First-principles data

When D019 GaFe3 (-2% uniaxial strain along [0001]) is calculated with DFT (PBEsol), the net magnetic moment is 1.54 μB/atom. When PtLaSi2 in Cmcm, orthorhombic is calculated with DFT (LDA), the density of states within about 0.2 eV of the Fermi level is 0.493 states/eV per atom.